Within SCAN+rVV10, monoclinic GaIn₃P₃As (#6) is found to have a calculated band gap of 0.57 eV.
hexagonal MoWN₄ (#187) was studied in MS-PBEl, where its calculated band gap equals 0.96 eV.
rhombohedral NbPtS₂Se₂ (#160) (under an applied pressure of 3 GPa) was studied in rev-vdW-DF2, where its calculated band gap equals 0.00 eV.
monoclinic HfPt₂Se₆ (#12) was studied in r2SCAN+D3(BJ), where its calculated band gap equals 0.69 eV.